| Compound | System | Method | Remark | Stable charge with the Fermi level at the VBM of Si [e] | Stable charge with the Fermi level at the CBM of Si [e] |
|---|---|---|---|---|---|
| interstitial H near the Si(001)/HfSiO4 interface | lower Si(001)/a-HfSiO4 interface 2, 7.6 Å into the HfSiO4, coordinated to 1 O at q = +1, to 1 Si at q = -1 | hybrid DFT (HSE06) | one site in one model; shallow levels aren't counted | 1 | -1 |
| interstitial H near the Si(001)/Si2N2O interface | 1.3 Å into the Si from interface 2, bonded to 2 Si at charge +1, bonded to 1 Si at charge -1 | hybrid DFT (HSE06) | one site in one model; shallow levels aren't counted | 1 | -1 |
| H_i near the SiO2/Si(001) interface in model 2 | amorphous SiO2 layer, 3.9 Å away from interface 1, bonded to 1 hydrogen atom(s) when the charge is +1 and 1 when it is -1 | hybrid DFT (HSE06) | one site in one model; shallow levels aren't counted; its rebonding leaves an atom further out short of a bond; the defect moves or rebonds away from this site | 1 | -1 |
| interstitial H near the Si(111)/Si3N4 interface | on the a-Si3N4 side, 5.4 Å from interface 1, bonds: 1 N at charge +1, 1 Si at charge -1 | TASK | one site in one model; shallow levels aren't counted; its depth differs with its charge | 1 | -1 |
| O vacancy near the interface of ZrO2/SiO2 on the Si(001) substrate | 0.1 Å into amorphous SiO2 from interface 3 (second SiO2/ZrO2 interface), site bonded to 3 Zr | TASK | one site in one model; shallow levels aren't counted | 1 | 0.00 |
| interstitial O near the Si(001)/Si4O5N2 interface | depth 2.7 Å in amorphous Si4O5N2 measured from interface 1, bonds to 1 N and 1 Si in the 0 charge state and to 2 Si in the -2 state | DFT (r2SCAN) | one site in one model; shallow levels aren't counted | -1 | -2 |